BiCa2F (space group Cmcm), temperature: 300 | r2SCAN | max. principal κL (300 K, BTE, r2SCAN) 2.09 W/m·K | isotopically pure average lattice thermal conductivity at 300 K (r2SCAN, BTE) 1.68 W/m·K | τ_4ph⁻¹/τ_tot⁻¹ for heat-carrying modes (r2SCAN-BTE, T = 300 K) 11.5 % | mean free path above which phonons carry half of the heat at 300 K (Boltzmann transport, r²SCAN) 16.7 nm | κ_lat along the a axis at 300 K from the phonon Boltzmann equation in r2SCAN 1.64 W/m·K | phonon thermal conductivity along b at 300 K from r²SCAN Boltzmann transport calculations 1.30 W/m·K